First-principles data

* amorphous In-Zn oxide (In:Zn = 1:2), Zn atom (bonded to 4 O; 3.89 Å from the defect) at interstitial H (charge -1; as H on metal; nearest metals Zn at 1.8 Å, In at 1.9 Å, In at 2.3 Å, Zn at 2.8 Å and Zn at 3.2 Å): r²SCAN (remark: such values missed their lab check; a learned potential made the glass; usually not the lowest form at this charge; includes a lasting rearrangement of the glass) quadrupole coupling C_Q of ⁶⁷Zn 27.9 MHz, field-gradient asymmetry η 0.59